Simulation summary

Task: estimate the r2SCAN+rVV10 result for a (010) slab of KLi2BO3 [Pnma].
Answer: surface formation energy 0.6 J m⁻²

Task: estimate the r2SCAN meta-GGA result for a (10-11) slab of Mg6IrTl2 [P-62m].
Answer: surface formation energy 0.8 J m⁻²

Task: estimate the r2SCAN meta-GGA result for a (10-11) slab of TlSc4S3 [P63/mmc].
Answer: surface formation energy 1.0 J m⁻²

Q: What does r2SCAN+rVV10 give for a (111) slab of La2In3Bi3 [Pmmm]?
A: The surface formation energy is 0.7 J m⁻².

Q: What does r2SCAN+rVV10 give for a (131) slab of Pb6S5 [C2/m]?
A: The surface formation energy is 0.3 J m⁻².

Task: estimate the r2SCAN meta-GGA result for a (11-20) slab of Zn2InGaO5 [P63/mmc].
Answer: surface formation energy 1.2 J m⁻²

Q: What does r2SCAN meta-GGA give for a (012) slab of Ni2Ru [Immm]?
A: The surface formation energy is 2.5 J m⁻².

Q: What does r2SCAN+rVV10 give for the (20-1) surface of Ag2PbCdTe3S [Cm]?
A: The surface formation energy is 0.4 J m⁻².

Q: What does r2SCAN+rVV10 give for a (0001) slab of RbKSn2O3 [R-3m]?
A: The surface formation energy is 0.4 J m⁻².

Q: What does r2SCAN meta-GGA give for the (001) surface of CaFeOSe [Pnma]?
A: The surface formation energy is 0.7 J m⁻².

Task: estimate the DFT (PBEsol) result for a (01-18) slab of InTiN2 [R-3m].
Answer: surface formation energy 0.4 J m⁻²

Q: What does r2SCAN+rVV10 give for a (001) slab of CdZn4Te5 [I-4m2]?
A: The surface formation energy is 0.5 J m⁻².

Task: estimate the r2SCAN meta-GGA result for a (11-22) slab of LuCo3Be2 [P6/mmm].
Answer: surface formation energy 2.4 J m⁻²

Q: What does r2SCAN meta-GGA give for a (114) slab of dinickel silicide (Ni2Si) [I4/mmm] (ISPIN = 1)?
A: The surface formation energy is 1.7 J m⁻².

Task: estimate the r2SCAN+rVV10 result for a (331) slab of Zr2Ga3 [Fdd2].
Answer: surface formation energy 1.9 J m⁻²

Q: What does r2SCAN meta-GGA give for a (001) slab of Hf4AlP [I422]?
A: The surface formation energy is 2.2 J m⁻².